Q: What does PBEsol ΔSCF on r²SCAN+rVV10 geometries give for an N atom (in C2H6HfN; bonded to 2 C and Hf) of the adsorbed product of the step O-H* + (O)2Hf(NMe2)2* → (O)3Hf(NMe2)* + HNMe2 (earlier: Hf(NMe2)4 binds at O-H and loses NMe2 as HNMe2, then the grafted group loses NMe2 as HNMe2 to another O-H) on hydroxylated m-HfO$_2$(001) at a bridging OH coverage of 7.6 nm⁻² (0.95 nm⁻² coverage) (remark: not checked against measurements; the product may have lower forms)?
A: The N 1s core-level shift with respect to N bound to 2 C and Hf in gas-phase Hf(NMe2)4 is -0.65 eV.

Q: What does DFT-r2SCAN give for a Ni interstitial (Ni$_{i}$) in hawleyite (CdS) (remark: a lower state may be missing)?
A: The number of unpaired electrons (q = +2) is 2, the number of unpaired electrons (q = +1) is 1, the number of unpaired electrons (q = 0) is 0.0, the local magnetic moment on the Ni atom in charge state +2, within its PAW sphere is 1.42 Bohr magnetons and the local magnetic moment on the Ni atom in charge state +1, within its PAW sphere is 0.84 Bohr magnetons.

Q: What does DFT-HSE06 give for oxygen vacancy near the a-HfO$_2$/a-Al$_2$O$_3$ interface (1.9 Å deep in the a-Al$_2$O$_3$ layer measured from interface 1, bonded to 3 Al) (remark: one site in one model; a metastable level; not converged with the cell's size; a lower structure may be missing; this method missed its lab check; includes rebonding)?
A: The Franck–Condon (vertical) transition level from charge +1 to +2, above E$_v$ of a-HfO$_2$ is 1.18 eV, the reorganisation energy released in charge state +2 after vertical charge transition from +1 is 3.14 eV and the ΔQ = (Σ m$_i$ ΔR_i²)^½ between charge states +2 and +1 is 12.8 amu^½ Å.

Task: estimate the harmonic transition-state theory on r²SCAN+rVV10//rev-vdW-DF2 result for the reaction SiCH2CHCH2* → CH2CHCH2* + Si* on Co/Si-terminated CoSi2(110) (remark: the same calculation in rev-vdW-DF2 missed its lab check on barriers).
Answer: log10 of the forward rate constant in s⁻¹ at 200 °C 1.9, log10 of the forward rate constant in s⁻¹ at 300 °C 3.8, log10 of the forward rate constant in s⁻¹ at 400 °C 5.1 and base-10 logarithm of the per-site reverse rate constant in s⁻¹ at 300 °C and unit coverages 5.2

Q: What does LAK on r²SCAN geometries give for a Zn atom (bonded to 4 O; 3.81 Å from the defect) at an O vacancy holding one H (charge +1; as H on metal; the missing O was bonded to 1 In, 1 Ga and 1 Zn; nearest metals Ga at 1.9 Å, Zn at 2.2 Å, Zn at 2.7 Å, In at 3.0 Å and Ga at 3.7 Å) in amorphous In-Ga-Zn-O (In:Ga:Zn = 2:1:2) (remark: such values missed their lab check; a learned potential made the glass; the sign means little, as η is near 1)?
A: The ⁶⁷Zn quadrupolar coupling constant C_Q is 22.3 MHz.

Task: estimate the DFT-r2SCAN result for interstitial H near the interface of SiO2 on 4H-SiC(1-100) (1.8 Å into the 4H-SiC from interface 2, bonded to 1 Si at charge +1, bonded to 1 Si at charge -1) (remark: one site in one model; includes a wider rearrangement of the stack; involves a charge that breaks a bond of the interface's own; the defect moves or rebonds away from this site; the same calculation in HSE06 missed its lab check).
Answer: effective Hubbard correlation energy U of the defect at charge 0 1.37 eV

Q: What does PBEsol (partly with r²SCAN force constants) + T-matrix and Boltzmann transport give for substitutional Pb on the Zn site (Pb$_{Zn}$) in ZnInGaO$_4$ (R3m, rhombohedral) (ordered structure, charge state +2, phonon-carrier scattering neglected, defect concentration 1×10²⁰ cm⁻³, directionally averaged) (remark: the same calculation in r2SCAN missed its lab check on dopants that give free carriers; the defect's scattering is probably a little low; the real, disordered material conducts heat much less well)?
A: The phonon thermal conductivity at 300 K with defect-induced force-constant changes but no mass difference is 20.0 W/m·K.

Task: estimate the DFT-r2SCAN result for a Ga atom (bonded to 4 O; 3.96 Å from the defect) at interstitial H (charge +1; as a hydroxyl; nearest metals Zn at 2.5 Å, Zn at 2.5 Å, Zn at 2.6 Å, Zn at 2.8 Å and Zn at 2.9 Å) in amorphous oxide of Ga and Zn in the atomic ratio 1:5 (remark: not checked against measurements; a learned potential made the glass; includes a lasting rearrangement of the glass; without the cell's charged background, about 0.2 eV higher per unit of positive charge; with the core hole its sign may differ).
Answer: initial-state gallium 1s core-electron binding energy minus its mean value in the film without defects -0.14 eV and initial-state Ga 1s core-level shift (CLS) from the same atom's binding energy in the pristine structure -0.05 eV

Task: estimate the r²SCAN + T-matrix result for substitutional Fe (Fe$_{C}$) in cubic diamond (C) (uncharged) (remark: not checked against measurements).
Answer: ν$_{res}$, lowest resonant scattering frequency of phonons, sharp or broad, from phase shifts 8.9 THz

Task: estimate the rev-vdW-DF2 result for the loss of one I atom from adsorbed MoO$_2$I$_2$ to the Mo(321) surface, leaving MoO$_2$I* and I*, at a CO precoverage of 7.2 per nm² (simulation cell of 1.11 nm² in the surface plane) (remark: this method missed its lab check on clean surfaces' barriers; the saddle has no imaginary mode on a rigid slab; the surface itself rearranges; the layer rearranges into a higher form than its reference, and a lower one may exist).
Answer: E$_a$,app (from the gas-phase reactant) -4.59 eV and coverage-induced shift of the transition-state energy from its clean-surface value, both relative to the gas phase 2.28 eV

Task: estimate the PBEsol + harmonic transition-state theory on rescaled r²SCAN geometries and vibrations result for migration of the C interstitial in ZrSi$_2$ (Cmcm, orthorhombic) (in the direction of most rapid transport, [001]) (remark: not checked against measurements; the barrier within one plane is at rougher settings; the barrier for three-dimensional diffusion is at rougher settings; one hop wasn't confirmed by a DFT saddle, so a barrier may be higher; most of the impurity would be trapped at vacancies, so a measured diffusivity would be lower).
Answer: log10 of the diffusion coefficient in m²/s at 100 °C -21.5, log10 of the diffusion coefficient in m²/s at 400 °C -14.5, log10 of the diffusion coefficient in m²/s at 800 °C -11.3, Arrhenius activation energy E$_a$ of diffusion at 400 °C 1.15 eV and common logarithm of the diffusion frequency factor D₀ in m²/s at 400 °C -5.9

Q: What does DFT-HSE06 give for an O interstitial (O$_{i}$) in paraguanajuatite (Bi$_2$Se$_3$) (remark: a lower state may be missing; a further charge may be stable; a charge may not be stable; this method missed its lab check)?
A: The highest thermodynamically stable charge state is 0.00 e and the lower limit of the stable charge states is -2 e.

Q: What does DFT-r2SCAN give for an O atom (bonded to 2 In and 2 Zn at 2.08 to 2.14 Å) in amorphous In-Ga-Zn oxide (In:Ga:Zn = 1:3:6) (defect-free, quenched sample 6) (remark: such values missed their lab check; a learned potential made the glass)?
A: The ¹⁷O quadrupolar coupling constant C_Q is 3.38 MHz and the quadrupolar asymmetry parameter η$_Q$ is 0.51.

Task: estimate the DFT-HSE06 result for a Fe interstitial (Fe$_{i}$) in ZrO$_2$ (P4$_2$/nmc, tetragonal).
Answer: d$_{NN}$(Fe–O) at q = -2 2.04 Å

Q: What does HSE06 on r²SCAN geometries give for an In atom (bonded to 5 O at 2.10 to 2.21 Å) in amorphous In-Ga-Zn-O (In:Ga:Zn = 1:2:1) (defect-free quenched configuration #8) (remark: such values missed their lab check, which had only other elements; a learned potential made the glass)?
A: The QCC C_Q for In-115 is 254 MHz.

Q: What does DFT-r2SCAN give for a Ga atom (with a share of the trapped electrons; neighbours O at 1.84, 1.93 and 2.10 Å; nearest metal Ga at 2.49 Å; 1.67 Å from the defect) at an O vacancy (charge 0; the missing O was bonded to 3 Ga; nearest metals Ga at 1.2 Å, Ga at 1.7 Å, Ga at 2.6 Å, Ga at 3.1 Å and Ga at 3.1 Å) in amorphous oxide of Ga and Zn in the atomic ratio 5:1 (remark: such values missed their lab check; a learned potential made the glass; includes a lasting rearrangement of the glass; the sign means little, as η is near 1)?
A: The C_Q (e²qQ/h) of ⁷¹Ga is 27.6 MHz and the quadrupolar asymmetry parameter η$_Q$ is 0.88.

Q: What does LAK on r²SCAN geometries give for an O atom (bonded to 2 In and 1 Ga; 2.82 Å from the defect) at an O vacancy holding one H (charge -1; as H on metal; the missing O was bonded to 2 In, 1 Ga and 1 Zn; nearest metals In at 1.7 Å, Zn at 2.2 Å, Ga at 2.3 Å, In at 3.1 Å and Ga at 3.4 Å) in amorphous In-Ga-Zn-O (In:Ga:Zn = 2:3:1) (remark: such values missed their lab check; a learned potential made the glass; it may ionize in a larger cell; metals trap two of the electrons, and in HSE06 such forms are almost never as stable as charge +1; the sign means little, as η is near 1)?
A: The ¹⁷O quadrupolar coupling constant C_Q is -4.60 MHz.

Q: What does PBEsol at r²SCAN's lattice give for interstitial O next to substitutional Hf on the Y site (O$_{i}$–Hf$_{Y}$) in C-type Y$_2$O$_3$ (charge -2, C1 symmetry, local vibrational mode: the 3rd highest of 3, mostly of atoms other than the defect's O) (remark: its lab check passed, but had no case like this; may lie within the host's longitudinal optical band)?
A: The vibrational frequency in the harmonic approximation is 604 1/cm.

Task: estimate the PBEsol ΔSCF on r²SCAN+rVV10 geometries result for a C atom (in C7H6O; bonded to H and 2 C; one of 5 alike) of reacted benzaldehyde (inserted into a surface Si-Si bond) on OH/H-terminated Si(100)-(2×1) (one of each per dimer, all OH on the same side of the dimer row) (0.85 nm⁻² coverage) (remark: not checked against measurements; the surface is metastable, as it has a lower form; other products may be lower).
Answer: core-level C 1s binding-energy shift (relative to C bonded to H and 2 C in gaseous benzaldehyde, a mean over 5 such atoms) -1.78 eV

Task: estimate the DFT-r2SCAN result for a Zn atom (bonded to 4 O at 1.93 to 2.06 Å) in amorphous oxide of In and Zn in the atomic ratio 1:2 (defect-free quenched configuration #3) (remark: such values missed their lab check; a learned potential made the glass).
Answer: ⁶⁷Zn quadrupolar coupling constant C_Q -14.5 MHz and quadrupolar asymmetry parameter η$_Q$ 0.69

Q: What does rev-vdW-DF2 with spin-orbit coupling give for a bilayer of SnSSe (Se-Sn-S from the bottom) on SnSe2 in AbC AcB stacking (sites lettered from the bottom, anions in capitals, strained to a common lattice) (remark: not checked against measurements)?
A: The zone-center VBM energy with the top-side vacuum level set to zero is -6.272 eV, the wavefunction weight on layer 1 from the bottom at the valence band edge E$_v$ is 90 %, the wavefunction weight on layer 2 from the bottom at the valence band edge E$_v$ is 10 %, the E$_{CBM}$(M) − E$_{vac}$ (top side) is -5.742 eV, the layer 1 character of the conduction-band minimum (bottom layer = 1) is 36 % and the layer 2 character of the conduction-band minimum (bottom layer = 1) is 64 %.

Q: What does harmonic transition-state theory on r²SCAN+rVV10//rev-vdW-DF2 give for HCHO* → CH$_2$* + O* on EtCp-precovered Rh(111) (1.9 EtCp/nm²) (simulation cell of 1.57 nm² in the surface plane) (remark: the same calculation in rev-vdW-DF2 missed its lab check on clean surfaces' barriers; any barrier to entering the layer is left out; the slab's lower magnetic state isn't used)?
A: The common logarithm of the reaction probability per surface collision from the gas phase at 300 °C, layer blocking not included is -2.9.

Task: estimate the binary-encounter-Bethe (BEB) theory on G0W0 levels//ωB97X-D3(BJ) result for gaseous WOF2 (name: difluorooxotungsten) (remark: not checked against measurements).
Answer: total electron-impact ionization cross section Q$_{ion}$(70 eV) 8.17 Å², total electron-impact ionization cross section Q$_{ion}$(100 eV) 8.42 Å², total electron-impact ionization cross section Q$_{ion}$(200 eV) 7.34 Å², total electron-impact ionization cross section Q$_{ion}$(500 eV) 4.68 Å² and total electron-impact ionization cross section Q$_{ion}$(1000 eV) 2.94 Å²

Task: estimate the r²SCAN+rVV10 result for substitutional Sr on the Ga site (Sr$_{Ga}$) in GaAlSb$_2$ (P$\bar{4}$m2, tetragonal) (ordered alloy).
Answer: number of unpaired electrons (q = 0) 1, number of unpaired electrons (q = -1) 0.0 and local magnetic moment on the Sr atom in charge state 0, within its PAW sphere 0.03 Bohr magnetons